Simulation summary

1. reaction chd* → cyclo[CH2CHCHCHCHCH]* + H* on Mo/N-terminated β-Mo2N(001), chd: 1,3-cyclohexadiene: harmonic transition-state theory on r²SCAN+rVV10//rev-vdW-DF2 (remark: the same calculation in rev-vdW-DF2 missed its lab check on barriers) log10 k_fwd (s⁻¹) at 200 °C 8.0, log10 k_fwd (s⁻¹) at 300 °C 9.0, log10 k_fwd (s⁻¹) at 400 °C 9.7, log10 of the reverse rate constant in s⁻¹ at 300 °C, per site at unit coverages 4.7, log10 γ at 300 °C, γ = reaction probability per gas-surface collision 0.0
2. MgAl2O4 spinel in Fd-3m, Fe on Al's site: HSE06 hybrid DFT (remark: a further charge may be stable; this method missed its lab check) most positive thermodynamically stable charge state 2 e, minimum stable charge q_min -1 e